Relaxed structures from a DFT study of Li on Ga's site at the threading mixed (a+c) dislocation in GaN (P63mc)

They can include metastable forms and reference structures, such as a clean host or a free molecule. Learned potentials proposed many of the starting structures, and made any amorphous part.

The defect in the dipole's cell (Ga335LiN336), relaxed in r2SCAN:
672
Lattice="19.2073 -19.3712 2.4399 18.9034 19.3712 -3.2153 0 0 10.3674" pbc="T T T"
N 21.717 9.214 -1.767
N 16.974 11.99 -1.821
N 23.348 11.994 -1.78
N 20.185 11.982 -1.73
N 15.527 14.837 -1.688
N 18.76 14.765 -1.602
N 21.943 14.76 -1.608
Ga 28.042 7.451 -1.514
Ga 13.689 10.162 -1.532
Ga 15.301 7.289 -1.369
Ga 26.454 10.163 -1.371
N 20.646 17.535 -1.394
N 17.472 17.568 -1.379
Ga 24.914 7.426 -1.206
Ga 16.904 10.113 -1.247
Ga 23.306 10.158 -1.171
Ga 15.364 12.94 -1.25
Ga 24.947 12.915 -1.175
Ga 26.618 4.719 -1.141
Ga 18.552 7.348 -1.132
Ga 21.76 7.387 -1.084
Ga 20.124 10.13 -1.13
Ga 18.592 12.894 -1.086
Ga 21.788 12.905 -1.066
Ga 23.508 4.649 -0.951
Ga 20.333 4.612 -0.92
Ga 17.188 15.694 -0.927
Ga 20.386 15.671 -0.898
Ga 28.595 2.091 -0.815
Ga 22.294 1.867 -0.656
Ga 25.451 1.919 -0.724
Ga 19.1 18.45 -0.67
Ga 35.359 0.985 -0.589
Ga 32.221 1.263 -0.599
Ga 19.135 1.824 -0.638
Ga 30.337 -0.509 -0.521
Ga 27.341 -0.796 -0.404
N 32.568 4.782 -0.378
N 7.085 4.64 -0.274
Ga 12.851 0.539 -0.128
Ga 34.173 3.789 -0.107
N 10.36 4.575 -0.105
N 8.864 7.392 -0.061
Ga 9.887 0.842 0.037
Ga 29.405 -3.469 0.074
Ga 3.58 0.92 0.072
Ga 6.741 0.913 0.051
N 10.528 10.198 0.101
N 12.124 7.319 0.231
Ga 16.786 -3.799 0.305
Ga 5.45 3.695 0.273
Ga 8.66 3.664 0.338
N 29.553 4.803 0.256
N 31.403 -4.311 0.411
N 13.731 4.402 0.416
N 27.98 7.473 0.425
N 13.738 10.157 0.444
Ga 7.212 6.468 0.456
Ga 11.933 3.575 0.564
Ga 10.431 6.412 0.647
N 15.336 7.276 0.604
N 26.409 10.185 0.573
N 12.203 -4.772 0.722
Ga 31.188 4.086 0.709
N 24.892 7.42 0.74
N 16.927 10.118 0.719
N 15.398 12.961 0.723
Ga 15.396 -6.587 0.825
Ga 31.315 -6.296 0.773
N 26.592 4.694 0.8
N 18.57 7.329 0.83
N 20.123 10.134 0.827
N 23.283 10.168 0.778
N 24.902 12.947 0.773
N 10.645 -7.437 0.881
N 17.127 4.503 0.925
Ga 29.607 6.609 0.876
N 21.761 7.376 0.87
Ga 12.086 9.199 0.883
N 18.589 12.914 0.875
N 21.761 12.928 0.887
N 20.359 4.581 1.04
N 23.518 4.626 0.999
Ga 13.678 6.287 1.03
N 17.174 15.725 1.036
N 33.502 -1.657 1.082
N 28.646 2.016 1.134
Ga 28.021 9.276 1.057
Ga 13.734 12.006 1.131
N 20.349 15.705 1.057
N 7.556 -7.387 1.239
Ga 13.845 -4.06 1.179
N 25.482 1.885 1.232
Ga 15.289 9.162 1.213
Ga 12.278 -6.583 1.33
N 9.231 -4.666 1.269
Ga 33.142 -3.538 1.34
N 32.247 1.338 1.339
N 16.006 1.64 1.344
N 19.162 1.781 1.321
N 22.324 1.836 1.3
Ga 26.503 6.536 1.305
Ga 24.883 9.25 1.342
N 19.056 18.493 1.285
N 30.303 -0.516 1.401
N 35.369 1.026 1.369
Ga 28.193 3.842 1.39
Ga 16.956 6.396 1.41
Ga 18.519 9.195 1.423
Ga 16.955 11.972 1.399
Ga 10.694 -9.239 1.496
N 6.171 -4.608 1.507
N 27.341 -0.826 1.536
Ga 20.192 6.449 1.549
Ga 23.372 6.482 1.513
Ga 21.723 9.224 1.464
Ga 20.172 11.973 1.497
Ga 23.35 11.991 1.454
Ga 15.517 14.791 1.497
N 11.204 -1.985 1.563
N 21.067 -0.964 1.633
N 24.223 -0.921 1.582
Ga 15.592 3.515 1.577
Ga 18.74 14.74 1.614
Ga 21.924 14.745 1.621
N 8.065 -1.85 1.691
N 14.76 -1.365 1.696
N 17.895 -1.056 1.707
Ga 18.805 3.652 1.735
Ga 25.131 3.741 1.661
Ga 9.169 -6.504 1.781
Ga 10.834 -3.823 1.849
N 4.908 -1.832 1.779
Ga 35.156 -0.857 1.806
N 12.832 0.569 1.801
Ga 21.993 3.699 1.753
N 34.145 3.867 1.826
Ga 17.448 17.536 1.845
Ga 20.619 17.513 1.832
N 23.002 -3.711 1.9
N 26.178 -3.671 1.892
Ga 32.115 -0.585 1.908
Ga 27.141 1.053 1.943
N 19.858 -3.75 1.996
N 29.343 -3.501 1.972
N 3.603 0.942 2.027
N 6.764 0.939 2.006
N 9.901 0.883 1.988
Ga 23.958 0.954 2.009
Ga 30.362 1.48 2.008
N 23.075 -14.726 2.132
N 24.807 -6.466 2.13
Ga 7.776 -3.708 2.142
Ga 17.663 0.832 2.09
Ga 20.797 0.912 2.055
Ga 33.858 2.013 2.145
N 19.907 -14.719 2.203
N 24.829 -11.973 2.249
N 23.266 -9.23 2.245
N 21.615 -6.49 2.164
N 16.763 -3.882 2.241
Ga 29.014 -1.63 2.249
Ga 14.653 0.579 2.243
N 5.473 3.718 2.23
N 21.631 -11.982 2.269
N 20.091 -9.249 2.349
N 26.484 -9.207 2.303
N 28.055 -6.424 2.264
Ga 4.646 -3.691 2.274
Ga 22.698 -1.839 2.341
Ga 25.858 -1.788 2.304
N 8.69 3.699 2.301
N 16.788 -14.655 2.394
N 18.476 -11.969 2.432
N 18.469 -6.54 2.358
Ga 19.543 -1.883 2.416
Ga 12.879 -1.399 2.402
Ga 9.711 -1.002 2.39
N 7.231 6.483 2.415
Ga 16.386 -2.036 2.521
Ga 3.361 -0.924 2.514
Ga 6.53 -0.93 2.464
N 11.964 3.597 2.522
N 31.064 3.764 2.523
Ga 19.623 -18.449 2.557
N 16.935 -9.258 2.613
Ga 24.628 -4.59 2.608
Ga 27.856 -4.518 2.646
N 10.466 6.43 2.613
Ga 21.482 -15.683 2.738
Ga 21.471 -4.625 2.659
Ga 11.566 1.701 2.717
Ga 5.22 1.85 2.725
Ga 8.391 1.818 2.733
N 15.335 -11.937 2.751
Ga 23.23 -7.376 2.816
N 15.338 -6.56 2.764
N 31.385 -6.346 2.753
Ga 18.378 -4.686 2.841
Ga 2.054 1.846 2.755
N 29.545 6.544 2.813
Ga 18.345 -15.671 2.855
Ga 20.065 -12.918 2.945
Ga 23.225 -12.909 2.854
Ga 21.695 -10.156 2.929
Ga 24.872 -10.129 2.899
Ga 20.083 -7.413 2.934
Ga 26.436 -7.334 2.863
Ga 7.102 4.612 2.948
Ga 32.674 4.684 2.87
N 12.119 9.199 2.854
Ga 28.085 -10.117 3.032
N 13.787 -9.24 3.007
N 13.725 -3.777 2.997
N 13.738 6.298 3.008
N 27.972 9.245 2.997
Ga 18.551 -10.164 3.113
Ga 29.682 -7.285 3.144
Ga 10.364 4.532 3.107
N 13.724 12.077 3.088
Ga 16.94 -12.884 3.181
N 12.204 -11.893 3.196
Ga 16.965 -7.441 3.225
N 26.448 6.491 3.249
Ga 8.848 7.374 3.156
N 15.313 9.173 3.183
N 12.215 -6.526 3.27
Ga 15.314 -4.722 3.32
N 33.181 -3.555 3.317
N 28.096 3.746 3.33
N 24.855 9.233 3.288
Ga 10.478 10.186 3.317
Ga 15.413 -10.144 3.444
N 10.638 -9.206 3.437
N 16.981 6.38 3.376
Ga 12.082 7.301 3.441
N 18.531 9.195 3.383
N 21.717 9.214 3.417
N 16.966 11.998 3.365
N 23.347 11.994 3.404
N 15.539 3.521 3.518
Ga 29.696 4.75 3.499
N 20.182 6.427 3.506
N 23.339 6.45 3.464
N 20.183 11.982 3.454
N 15.523 14.853 3.479
Ga 13.831 -12.801 3.593
Ga 31.592 -4.601 3.571
N 25.066 3.687 3.607
Ga 13.763 4.42 3.65
N 18.767 14.764 3.575
N 21.945 14.76 3.574
Ga 13.839 -7.445 3.665
N 9.108 -6.462 3.724
N 18.765 3.621 3.693
N 21.944 3.657 3.707
Ga 28.042 7.452 3.669
Ga 13.681 10.169 3.666
N 10.738 -3.738 3.784
N 35.114 -0.828 3.76
N 32.094 -0.593 3.846
Ga 15.3 7.291 3.816
Ga 26.454 10.164 3.812
N 20.648 17.536 3.789
N 17.474 17.575 3.805
Ga 12.267 -10.106 3.866
N 27.077 0.99 3.902
N 30.293 1.345 3.946
Ga 16.901 10.117 3.938
Ga 15.348 12.945 3.94
Ga 12.352 -4.727 3.968
N 17.614 0.789 4.04
N 20.743 0.862 4.008
N 23.896 0.901 3.965
Ga 26.618 4.72 4.042
Ga 24.914 7.426 3.978
Ga 23.306 10.158 4.012
Ga 24.947 12.915 4.009
Ga 10.711 -7.416 4.126
N 7.708 -3.658 4.087
N 33.846 2.085 4.094
Ga 17.082 4.556 4.138
Ga 18.55 7.35 4.052
Ga 21.759 7.388 4.1
Ga 20.123 10.13 4.054
Ga 18.591 12.893 4.101
Ga 21.788 12.905 4.118
N 4.594 -3.651 4.224
N 28.944 -1.732 4.2
N 14.615 0.549 4.176
Ga 23.506 4.65 4.232
N 22.642 -1.891 4.296
N 25.803 -1.845 4.26
Ga 33.469 -1.755 4.301
N 12.825 -1.326 4.338
N 9.651 -0.95 4.349
Ga 20.332 4.613 4.264
Ga 17.223 15.701 4.269
Ga 20.393 15.672 4.287
N 19.489 -1.939 4.371
N 6.471 -0.883 4.42
Ga 28.593 2.089 4.365
N 19.641 -18.423 4.512
Ga 7.582 -7.386 4.48
Ga 9.261 -4.691 4.513
N 16.382 -2.115 4.471
N 3.309 -0.882 4.468
Ga 19.134 1.825 4.545
Ga 22.291 1.868 4.527
Ga 25.446 1.922 4.455
Ga 19.108 18.455 4.517
N 21.414 -4.669 4.61
N 24.586 -4.629 4.565
N 27.802 -4.581 4.599
Ga 35.344 0.97 4.585
Ga 32.207 1.25 4.579
Ga 15.983 1.716 4.566
N 21.498 -15.663 4.692
Ga 6.165 -4.623 4.743
Ga 30.311 -0.525 4.661
N 11.503 1.785 4.675
N 2.005 1.887 4.709
N 5.175 1.89 4.68
N 8.35 1.866 4.689
N 18.347 -15.644 4.804
N 23.231 -12.895 4.808
N 23.202 -7.395 4.771
N 26.425 -7.357 4.826
N 18.298 -4.745 4.785
Ga 11.152 -2.072 4.797
Ga 24.195 -0.886 4.81
Ga 27.321 -0.791 4.765
N 32.574 4.786 4.805
N 20.055 -12.905 4.894
N 21.676 -10.156 4.879
N 24.872 -10.13 4.857
N 20.034 -7.435 4.881
Ga 8.034 -1.883 4.918
Ga 14.732 -1.283 4.934
Ga 17.873 -0.994 4.929
Ga 21.041 -0.924 4.86
N 7.083 4.637 4.91
N 28.102 -10.125 4.996
Ga 4.879 -1.854 5.007
N 16.91 -12.863 5.122
N 18.513 -10.165 5.057
N 29.692 -7.315 5.106
Ga 22.976 -3.678 5.127
Ga 26.155 -3.641 5.11
Ga 29.341 -3.52 5.134
Ga 12.851 0.539 5.056
Ga 34.171 3.781 5.075
N 10.36 4.573 5.078
N 8.859 7.385 5.123
N 16.895 -7.474 5.168
Ga 19.842 -3.71 5.229
Ga 9.887 0.841 5.22
Ga 6.74 0.912 5.235
Ga 18.105 -17.506 5.271
N 15.194 -4.814 5.257
Ga 3.577 0.919 5.255
N 10.511 10.18 5.289
Ga 19.957 -14.757 5.438
Ga 23.109 -14.754 5.361
N 15.356 -10.162 5.384
Ga 21.611 -6.465 5.396
Ga 24.784 -6.439 5.354
N 31.091 -4.427 5.358
N 29.553 4.81 5.437
N 12.123 7.316 5.415
N 13.763 -12.844 5.532
Ga 21.66 -11.994 5.502
Ga 24.837 -11.982 5.475
Ga 23.27 -9.221 5.474
Ga 26.467 -9.201 5.523
Ga 28.005 -6.388 5.477
Ga 16.784 -3.799 5.488
Ga 5.448 3.694 5.457
Ga 8.659 3.664 5.522
Ga 16.861 -14.708 5.635
Ga 20.116 -9.242 5.586
N 13.764 -7.48 5.605
Ga 18.489 -6.512 5.599
N 13.732 4.401 5.6
Ga 7.21 6.464 5.64
N 27.98 7.476 5.609
N 13.741 10.155 5.633
Ga 18.527 -11.988 5.672
Ga 11.933 3.574 5.748
N 12.204 -10.136 5.805
Ga 10.43 6.411 5.83
N 15.336 7.275 5.788
N 26.409 10.186 5.756
Ga 16.983 -9.268 5.854
N 12.203 -4.772 5.906
Ga 31.189 4.097 5.885
N 24.891 7.422 5.924
N 16.927 10.119 5.902
N 15.393 12.97 5.904
Ga 15.401 -11.973 5.992
Ga 15.395 -6.587 6.009
Ga 31.232 -6.306 6.006
N 26.59 4.698 5.983
N 18.569 7.329 6.014
N 20.123 10.133 6.01
N 23.283 10.168 5.962
N 24.902 12.947 5.957
N 10.645 -7.437 6.065
N 17.126 4.502 6.109
Ga 29.607 6.614 6.06
N 21.76 7.376 6.053
Ga 12.085 9.202 6.06
N 18.59 12.914 6.059
N 21.762 12.928 6.071
N 20.358 4.582 6.223
N 23.515 4.629 6.182
Ga 13.678 6.287 6.213
Ga 28.021 9.278 6.241
N 17.208 15.728 6.222
N 20.361 15.706 6.241
Ga 13.844 -9.27 6.25
N 33.509 -1.634 6.264
N 28.646 2.024 6.315
Ga 13.681 12.05 6.274
Ga 12.274 -11.932 6.438
N 7.556 -7.387 6.422
Ga 13.844 -4.06 6.363
N 25.472 1.897 6.412
Ga 15.285 9.166 6.393
Ga 12.277 -6.583 6.514
N 9.231 -4.666 6.453
N 35.373 1.042 6.544
N 32.248 1.34 6.517
N 16.005 1.64 6.528
N 19.16 1.781 6.504
N 22.32 1.837 6.484
Ga 26.502 6.539 6.489
Ga 24.883 9.251 6.526
N 19.069 18.497 6.469
N 30.299 -0.512 6.586
Ga 28.194 3.851 6.57
Ga 16.956 6.396 6.593
Ga 18.517 9.196 6.605
Ga 21.723 9.224 6.647
Ga 16.944 11.976 6.577
Ga 23.351 11.991 6.638
Ga 10.694 -9.239 6.679
N 6.172 -4.608 6.691
N 11.204 -1.985 6.746
N 27.297 -0.782 6.713
Ga 20.191 6.45 6.732
Ga 23.37 6.484 6.697
Ga 20.172 11.972 6.68
Ga 15.54 14.793 6.718
Ga 33.358 -3.457 6.763
N 21.063 -0.963 6.817
N 24.211 -0.917 6.765
Ga 15.591 3.515 6.76
Ga 25.127 3.749 6.845
Ga 18.756 14.739 6.805
Ga 21.931 14.744 6.805
N 8.066 -1.849 6.875
N 14.759 -1.365 6.88
N 17.893 -1.056 6.891
Ga 18.804 3.653 6.919
Ga 21.991 3.701 6.937
Ga 9.169 -6.504 6.964
Ga 10.834 -3.822 7.033
N 28.95 -3.361 6.982
N 4.908 -1.832 6.962
Ga 35.179 -0.826 6.998
N 12.832 0.57 6.985
N 34.144 3.868 7.009
Ga 17.461 17.539 7.029
Ga 20.626 17.513 7.017
N 22.993 -3.71 7.084
N 26.152 -3.667 7.076
Ga 32.107 -0.571 7.102
Ga 27.127 1.086 7.127
N 18.053 -17.46 7.224
N 19.854 -3.749 7.18
N 3.603 0.943 7.21
N 6.764 0.94 7.189
N 9.901 0.883 7.171
Ga 20.795 0.912 7.239
Ga 23.954 0.958 7.192
Ga 30.373 1.52 7.198
N 23.073 -14.728 7.316
N 21.613 -6.491 7.348
N 24.802 -6.467 7.314
Ga 7.776 -3.708 7.325
Ga 17.662 0.832 7.274
Ga 33.859 2.016 7.33
N 19.904 -14.723 7.387
N 24.826 -11.975 7.433
N 23.263 -9.232 7.428
N 28.044 -6.418 7.449
N 16.762 -3.882 7.425
Ga 28.95 -1.529 7.435
Ga 14.653 0.579 7.427
N 5.474 3.72 7.414
N 21.629 -11.984 7.452
N 20.089 -9.251 7.533
N 26.48 -9.212 7.485
N 18.468 -6.54 7.542
Ga 4.648 -3.691 7.457
Ga 22.691 -1.838 7.526
Ga 25.841 -1.78 7.486
N 8.69 3.7 7.485
N 16.786 -14.659 7.578
N 18.475 -11.971 7.616
Ga 19.54 -1.883 7.601
Ga 12.879 -1.399 7.586
Ga 9.711 -1.002 7.573
Ga 6.531 -0.929 7.648
N 7.234 6.487 7.6
Ga 19.618 -18.451 7.74
Ga 16.385 -2.036 7.705
Ga 3.363 -0.922 7.698
N 11.964 3.598 7.705
N 31.061 3.757 7.697
N 16.936 -9.258 7.796
Ga 21.465 -4.626 7.843
Ga 24.609 -4.594 7.795
N 10.467 6.431 7.797
Ga 21.48 -15.685 7.922
N 15.337 -11.936 7.934
N 15.338 -6.56 7.947
N 31.35 -6.392 7.923
Ga 27.786 -4.553 7.889
Ga 11.566 1.702 7.901
Ga 2.056 1.848 7.939
Ga 8.391 1.819 7.917
Ga 5.221 1.851 7.909
Ga 18.341 -15.677 8.037
Ga 23.223 -12.911 8.038
Ga 23.227 -7.378 8
Ga 26.434 -7.343 8.043
Ga 18.376 -4.686 8.025
N 29.546 6.542 7.997
N 12.124 9.198 8.036
Ga 20.063 -12.921 8.129
Ga 21.693 -10.157 8.113
Ga 24.87 -10.132 8.083
Ga 20.082 -7.414 8.118
Ga 7.104 4.614 8.132
Ga 32.672 4.68 8.054
Ga 28.081 -10.124 8.217
N 13.788 -9.239 8.19
N 13.725 -3.777 8.181
N 13.738 6.297 8.192
N 27.972 9.245 8.181
Ga 18.55 -10.165 8.297
Ga 29.716 -7.287 8.325
Ga 10.363 4.534 8.291
Ga 8.852 7.38 8.34
N 13.743 12.065 8.268
Ga 16.94 -12.887 8.365
N 12.206 -11.892 8.379
Ga 16.965 -7.442 8.409
N 26.448 6.491 8.432
N 15.318 9.168 8.367
N 12.215 -6.526 8.453
Ga 15.313 -4.722 8.504
N 28.096 3.746 8.511
N 24.856 9.233 8.472
Ga 10.495 10.196 8.499
Ga 15.414 -10.143 8.627
N 10.638 -9.205 8.62
N 33.279 -3.478 8.64
N 16.983 6.378 8.559
N 23.339 6.449 8.648
Ga 12.083 7.301 8.623
N 18.534 9.192 8.567
Li 31.626 -4.578 8.72
N 15.539 3.52 8.702
Ga 29.696 4.748 8.685
N 20.183 6.426 8.689
Ga 13.834 -12.799 8.777
Ga 13.84 -7.445 8.849
N 25.068 3.685 8.792
Ga 13.763 4.419 8.833
N 9.108 -6.462 8.908
N 35.151 -0.789 8.944
N 18.766 3.62 8.877
N 21.945 3.656 8.891
Ga 12.268 -10.105 9.049
N 10.738 -3.738 8.968
N 32.118 -0.566 9.029
N 23.901 0.9 9.148
N 27.085 0.987 9.089
N 30.3 1.36 9.132
Ga 12.352 -4.727 9.152
N 17.616 0.789 9.224
N 20.746 0.861 9.192
Ga 10.712 -7.416 9.31
N 7.71 -3.658 9.271
N 33.857 2.096 9.279
Ga 17.083 4.554 9.322
N 4.598 -3.651 9.408
N 25.821 -1.842 9.443
N 28.987 -1.734 9.388
N 14.616 0.549 9.36
N 22.651 -1.891 9.481
Ga 33.511 -1.718 9.489
N 12.825 -1.326 9.522
N 9.652 -0.95 9.532
N 19.493 -1.939 9.555
N 6.474 -0.882 9.603
N 19.642 -18.419 9.695
Ga 7.582 -7.386 9.664
Ga 9.261 -4.691 9.697
N 16.384 -2.115 9.655
N 3.314 -0.88 9.652
Ga 15.984 1.716 9.75
N 21.423 -4.667 9.794
N 24.611 -4.625 9.752
N 27.889 -4.554 9.832
N 21.499 -15.661 9.875
Ga 6.167 -4.623 9.927
N 11.503 1.785 9.858
N 2.01 1.889 9.892
N 5.177 1.891 9.864
N 8.351 1.867 9.873
N 18.348 -15.639 9.986
N 23.233 -12.893 9.992
N 24.878 -10.125 10.041
N 23.21 -7.392 9.955
N 26.445 -7.346 10.008
N 18.301 -4.744 9.969
Ga 11.153 -2.072 9.98
Ga 21.046 -0.925 10.045
Ga 24.204 -0.886 9.996
N 20.056 -12.902 10.078
N 21.679 -10.154 10.063
N 20.037 -7.433 10.065
Ga 8.035 -1.883 10.102
Ga 14.733 -1.283 10.118
Ga 17.875 -0.994 10.113
N 18.514 -10.164 10.241
N 28.111 -10.113 10.185
Ga 4.883 -1.854 10.191
N 16.909 -12.862 10.306
N 29.738 -7.28 10.311
Ga 22.986 -3.678 10.314
Ga 26.175 -3.627 10.31
N 16.896 -7.474 10.352
N 15.196 -4.814 10.441
Ga 19.847 -3.711 10.414
Ga 18.109 -17.498 10.456
Ga 23.11 -14.752 10.545
Ga 24.795 -6.437 10.54
Ga 19.958 -14.754 10.621
N 15.356 -10.163 10.568
Ga 21.616 -6.464 10.58
N 13.762 -12.847 10.717
Ga 21.661 -11.992 10.686
Ga 24.839 -11.979 10.659
Ga 23.273 -9.218 10.658
Ga 26.473 -9.195 10.709
Ga 28.032 -6.391 10.671
Ga 16.86 -14.707 10.819
Ga 20.117 -9.241 10.769
N 13.765 -7.481 10.789
Ga 18.49 -6.512 10.782
Ga 18.527 -11.988 10.855
N 12.204 -10.137 10.988
Ga 16.983 -9.269 11.038
Ga 15.4 -11.975 11.177
Ga 13.844 -9.27 11.434
Ga 12.273 -11.932 11.623
N 18.064 -17.449 12.409
